Simulation summary

Calculations on gaseous OsF3⁺ (triplet, cation of: osmium trifluoride) with ωB97X-D3(BJ) yield a charge on the Os atom from Hirshfeld population analysis (HPA) of 1.01 e, a q_Hirshfeld per F atom of 0.00 e, a Hirshfeld spin on Os of 1.64 and a Hirshfeld spin density on each fluorine atom of 0.12.
With ωB97X-D3(BJ), we obtain for gaseous OsMe4⁻ (doublet, anion of: tetramethylosmium) a charge on the Os atom from Hirshfeld population analysis (HPA) of 0.15 e, a least positive methyl ligand charge (Hirshfeld) of -0.36 e, a most positive methyl ligand charge (Hirshfeld) of -0.22 e, a Hirshfeld spin on Os of 0.81, a minimum Hirshfeld spin population on a single methyl ligand of 0.02 and a maximum Hirshfeld spin population on a single CH3 ligand of 0.08.